rev-vdW-DF2 gives SiH$_{2}$CH$_{3}$* on Si-terminated tetragonal WSi$_{2}$(112) with Br* preadsorbed at 6.4 nm⁻² (1.24 nm² of surface per periodic cell) (remark: the surface itself rearranges; the layer has a lower arrangement that the search missed) a closest Si(ads)–W(surf) contact of 2.59 Å, a shortest Si-Si bond length at the adsorbate/surface interface of 2.72 Å, a closest H(ads)–Si(surf) contact of 1.66 Å, a r$_{max}$(C–H), adsorbate-internal bonds of 1.10 Å, an intramolecular C–Si bond length of the adsorbed species of 1.90 Å and a r$_{max}$(Si–H), adsorbate-internal bonds of 1.71 Å.